DFT results

Calculations on Ba2CdUS5 (barium cadmium uranium sulfide) in Cmc21 with r²SCAN+rVV10 yield a mean electron effective mass of 8.60 electron masses.
Calculations on C23H14O in P-1 with r²SCAN+rVV10 yield a mean electron effective mass of 2.70 electron masses.
Calculations on TaNa3SeS3 in R3m with r²SCAN+rVV10 yield a mean electron effective mass of 2.80 electron masses.
Calculations on K2GaTiCl6 in P-1 with r²SCAN+U+rVV10 yield a mean electron effective mass of 11.00 electron masses.
Calculations on C4H6N4O3S2 in P-1 with r²SCAN+rVV10 yield a mean electron effective mass of 3.40 electron masses.
Calculations on CaCu2F11 (calcium copper fluoride) in I4/mcm with DFT-r2SCAN yield a mean electron effective mass of 2.30 electron masses.
With DFT-r2SCAN, we obtain for Dy3TaO7 (dysprosium tantalum oxide) in C2221 a mean electron effective mass of 1.60 electron masses.
With r²SCAN+rVV10, we obtain for Sr3Na3Sb2As in P-62m a mean electron effective mass of 0.32 electron masses.
Calculations on Sr2VWO6 in C2/m with r²SCAN+U yield a mean electron effective mass of 1.10 electron masses.
With DFT-r2SCAN, we obtain for Na2PaTaN4 in P2/m a mean electron effective mass of 0.78 electron masses.
With r²SCAN+rVV10, we obtain for PaCs2Br5F in I4mm a mean electron effective mass of 9.10 electron masses.
Calculations on PmTb3S6 in P21/m with DFT-r2SCAN yield a mean electron effective mass of 0.75 electron masses.
Calculations on K3BiO3 (potassium bismuth oxide) in I-43m with DFT-r2SCAN yield a mean electron effective mass of 2.40 electron masses.
With r²SCAN+rVV10, we obtain for CsPbHoBr6 (cesium lead holmium bromide) in P312 a mean electron effective mass of 1.60 electron masses.
Calculations on C15H11Br2N3Zn in C2/c with r²SCAN+rVV10 yield a mean electron effective mass of 5.60 electron masses.
Calculations on GdO(OH) in P21/m with DFT-r2SCAN yield a mean electron effective mass of 0.64 electron masses.